Simulation summary

Ta2Nb4As3Bi3 [No. 8], (100) plane strained biaxially by +3% by PET-OMat-S (machine-learned potential) -> elastic strain energy 23.69 meV/atom, direction-averaged in-plane stress σip (positive for tension) 5.947 GPa
CaVB3O7 [Cmme] by PBE+U -> largest atomic spin magnetic moment 1.910 μ_B